Computed values

Q: What does r2SCAN meta-GGA give for substitutional O in diamond-cubic germanium in Fd-3m (at the measured lattice, charge -2, atom: Ge with 1 O at 1.83 Å and 3 Ge at 2.44 to 2.56 Å, 1.8 Å from the defect)?
A: The Bader charge of Ge (ground state) is 0.60 e and the change in the Bader charge of Ge (from the perfect crystal) is 0.60 e.